Crystal  Symmetry  System  Functional  Result
CdZn4S3Te2  R3m  (11-20) surface, 8.3 Å film  PBE  γ<sub>surf</sub> 0.18 J/m²
VNbN<sub>2</sub>  P-6m2  -  PW91  D(E) averaged from about 0.2 eV below to about 0.2 eV above E<sub>F</sub> 0.152 states/eV per atom; mean Fermi velocity ⟨v<sub>F</sub>⟩ 2.411 10⁵ m/s